Simulation summary

compound  space group  theory  computed band gap [eV]
TiRhPt  Imm2  HSE06 hybrid DFT  0.00
HfTi5C6  P-3m1, No. 164  r2SCAN meta-GGA  0.00